{"formula": "Ca1 In2", "sg": "P63/mmc", "xc": "optB88-vdW", "calculated electronic band gap [eV]": 0.0}
{"formula": "Ca2 F8 Sn1 Sr1", "sg": "P4mm", "xc": "PBE+D3(BJ)", "calculated electronic band gap [eV]": 3.8}
{"formula": "Hf3 O8 Sn1", "sg": "P-43m", "xc": "GGA-PBEsol", "calculated electronic band gap [eV]": 3.7}
{"formula": "Al1 Ga1 P1 Sb1", "sg": "R3m", "xc": "GGA-PBEsol", "calculated electronic band gap [eV]": 0.3}
{"formula": "TiNbSi2", "sg": "Immm", "case": "-2.4% uniaxial strain along [010]", "xc": "r²SCAN", "calculated electronic band gap [eV]": 0.0}
{"formula": "Mg2 Sb2 Yb1", "sg": "P-3m1", "case": "+1.5% biaxial strain in the (0001) plane", "xc": "HSE", "remark": "4f levels left out", "calculated electronic band gap [eV]": 1.0}
{"formula": "CHfSiO6", "sg": "P1", "xc": "GGA-PBE", "calculated electronic band gap [eV]": 4.8}
{"formula": "Al2 S1 Se1", "case": "ultrathin sheet", "xc": "HSE", "calculated electronic band gap [eV]": 2.9}
{"formula": "Hf3 S4 Se2", "case": "ultrathin sheet, +1.5% biaxial strain in its plane", "xc": "GGA-PBE", "calculated electronic band gap [eV]": 1.1}
{"formula": "O1 Pb1", "sg": "Pmn21", "measured": "O1 Pb1 (phase not stated): band gap = 2.0 eV (indirect)", "xc": "GW (G0W0 from LDA)", "calculated electronic band gap [eV]": 2.5}
{"formula": "Cs2InAlH6", "sg": "Fm-3m", "xc": "GGA-PBEsol", "calculated electronic band gap [eV]": 0.3}
{"formula": "Nb2MoReS8", "sg": "Pmm2", "case": "+1.6% uniaxial strain along [100]", "xc": "DFT-LDA", "calculated electronic band gap [eV]": 0.0}